First-principles data

When a neutral Cr vacancy in MgCr2O4 (magnesium chromite) in I41/amd, #141 (pure-element reservoirs, 28-atom supercell) is calculated with DFT-PBE, the formation enthalpy is 4.24 eV.
We ran SevenNet-l3i5 (machine-learned potential) on a neutral Sc-on-Ba antisite defect in Ba2ScTaO6 in P4/mmm, #123 (pure-element reservoirs, 30-atom supercell) and found that its formation enthalpy is 0.15 eV.
When a neutral Zr vacancy in ZrP2 (zirconium diphosphide) in Pnma, #62 (P-rich limit, 24-atom supercell) is calculated with MACE-MPA-0 (machine-learned potential), the formation enthalpy is 1.75 eV.
We ran r2SCAN+D3(BJ)-ATM on a neutral Sn-on-Si antisite defect (site 7 of 7) in ordered Sn0.5Si3.5GeC3 in Pm, #6 (pure-element reservoirs, 32-atom supercell) (remark: doubtful: it includes the strain energy of another functional's geometry) and found that its formation enthalpy is 2.33 eV.
When a neutral H interstitial in LiPdO6Cl in P312 (27-atom cell, from the pure elements) is calculated with PET-OMat-S+D3(BJ) (machine-learned potential), the formation enthalpy is -1.53 eV.
When a neutral N interstitial in alpha-germanium(IV) nitride (N-rich limit, 28-atom supercell) is calculated with PBE+D3(BJ) (remark: doubtful: it includes the strain energy of another functional's geometry), the formation enthalpy is 4.08 eV.
When a neutral Mg vacancy (site 1 of 4) in MgS in P63mc (48-atom cell, Mg-rich) is calculated with revPBE (remark: doubtful: it includes the strain energy of another functional's geometry), the formation enthalpy is 5.92 eV.
We ran r2SCAN+D3(BJ)-ATM on a neutral In vacancy (site 2 of 2) in YSc5In2N8 in R3m, #160 (pure-element reservoirs, 48-atom supercell) (remark: doubtful: it includes the strain energy of another functional's geometry) and found that its formation enthalpy is 5.82 eV.
We ran DFT-r2SCAN on a neutral Ag-on-In antisite in Ag3In in P-3m1 (36-atom cell, Ag-rich) and found that its formation enthalpy is -0.07 eV.
We ran DFT (LDA) on a neutral Al vacancy in AlAs (aluminum arsenide) in I-4m2, #119 ((001) biaxial strain ε = -1%, 32-atom cell, Al-rich limit) (remark: doubtful: it includes the strain energy of another functional's geometry) and found that its formation enthalpy is 4.32 eV.
When neutral O in an interstitial position in orthorhombic silicon diselenide (Si-rich limit, 36-atom supercell) is calculated with PBE+D3(BJ), the formation enthalpy is -1.41 eV.
When a neutral C vacancy (site 3 of 5) in HfTa3WC5 in Cm, #8 (pure-element reservoirs, 30-atom supercell) is calculated with rev-vdW-DF2 (remark: doubtful: it includes the strain energy of another functional's geometry), the formation enthalpy is 0.58 eV.
We ran DFT-r2SCAN on a neutral N vacancy (site 2 of 3) in Hf3ZrCN3 in Pmm2 (32-atom cell, from the pure elements) (remark: doubtful: it includes the strain energy of another functional's geometry) and found that its formation enthalpy is 4.03 eV.
We ran PBE+D3 on a neutral Bi vacancy (site 1 of 5) in Bi5SbSeTe5 in P3m1, #156 (pure-element reservoirs, 36-atom supercell) (remark: doubtful: it includes the strain energy of another functional's geometry) and found that its formation enthalpy is 1.50 eV.
When a neutral Cl vacancy in fluorite-type strontium chloride (Sr-rich limit, 24-atom supercell) is calculated with PBE+D3 (remark: doubtful), the formation enthalpy is 1.16 eV.
When a neutral O vacancy (site 3 of 4) in BaSrSb4O12 in P2/m (36-atom cell, from the pure elements) is calculated with DFT (LDA) (remark: doubtful: it includes the strain energy of another functional's geometry), the formation enthalpy is 3.82 eV.
We ran LAK on a neutral Ge interstitial in ordered Sn0.125Ge0.875S0.125Se0.875 in Pm, #6 (pure-element reservoirs, 32-atom supercell) (remark: doubtful: it includes the strain energy of another functional's geometry) and found that its formation enthalpy is 2.73 eV.
When a neutral Ti vacancy (site 2 of 3) in Ti3NbAl2C2 in P3m1, #156 (pure-element reservoirs, 32-atom supercell) is calculated with PET-OMat-S (machine-learned potential), the formation enthalpy is 5.10 eV.
We ran RPBE on a neutral C vacancy in SiC (silicon carbide) in I-4m2, #119 ((001) biaxial strain ε = +1%, 32-atom cell, Si-rich limit) (remark: doubtful: it includes the strain energy of another functional's geometry) and found that its formation enthalpy is 4.10 eV.
We ran DFT (LDA) on a neutral Te vacancy (site 2 of 4) in Mo3ReS4Te4 in Pm, #6 (pure-element reservoirs, 24-atom supercell) (remark: doubtful: it includes the strain energy of another functional's geometry) and found that its formation enthalpy is 1.92 eV.
We ran DFT (LDA) on a neutral Li vacancy in LiBeAs in P4/nmm (48-atom cell, from the pure elements) (remark: doubtful: it includes the strain energy of another functional's geometry) and found that its formation enthalpy is 1.82 eV.
We ran rev-vdW-DF2 on a neutral Hf vacancy in a sheet of ordered Hf0.5Ti0.5Te2 (pure-element reservoirs, 36-atom supercell) (remark: doubtful: it includes the strain energy of another functional's geometry) and found that its formation enthalpy is 3.88 eV.
We ran DFT-r2SCAN on a neutral Si vacancy (4-fold site) in beta-CeIr2Si2 (pure-element reservoirs, 30-atom supercell) (remark: doubtful: it includes the strain energy of another functional's geometry) and found that its formation enthalpy is 1.96 eV.
We ran DFT-PBEsol on a neutral N interstitial in Y3Pd4 in R-3 (28-atom cell, Y-rich) and found that its formation enthalpy is -0.53 eV.
We ran DFT-r2SCAN on a neutral Hg vacancy in CaHg in Cmmm, #65 ((110) biaxial strain ε = +1%, 32-atom cell, Hg-rich limit) (remark: doubtful) and found that its formation enthalpy is 1.33 eV.
We ran DFT-PBEsol on a neutral Al vacancy in PtInAl in I-4m2, #119 ((001) biaxial strain ε = +3.6%, 24-atom cell, relative to the pure elements) (remark: doubtful) and found that its formation enthalpy is 2.04 eV.
We ran PET-OMat-S (machine-learned potential) on a neutral Ti vacancy in β-titanium(III) chloride (Ti-rich limit, 24-atom supercell) (remark: doubtful: it includes the strain energy of another functional's geometry) and found that its formation enthalpy is 2.96 eV.
When a neutral N vacancy (site 1 of 8) in Sc3In4GaBAl3N12 in P3 (24-atom cell, from the pure elements) is calculated with SevenNet-l3i5 (machine-learned potential), the formation enthalpy is 3.22 eV.
We ran optB88-vdW on a neutral Zn vacancy (site 1 of 2) in MgZnTe2 in R3m (32-atom cell, from the pure elements) (remark: doubtful: it includes the strain energy of another functional's geometry) and found that its formation enthalpy is 2.37 eV.
We ran DFT (LDA) on a neutral P-on-Ga antisite in In3GaP4 in Amm2 (32-atom cell, from the pure elements) (remark: doubtful: it includes the strain energy of another functional's geometry) and found that its formation enthalpy is 2.33 eV.
When a neutral Te vacancy in Al2TeSe in R3m (28-atom cell, from the pure elements) is calculated with PBE+D3(BJ), the formation enthalpy is 1.89 eV.
We ran PET-OMAD-S (machine-learned potential) on a neutral Ti-on-Hf antisite defect in ordered Hf0.5Ti0.5C in R-3m, #166 (pure-element reservoirs, 28-atom supercell) and found that its formation enthalpy is 0.23 eV.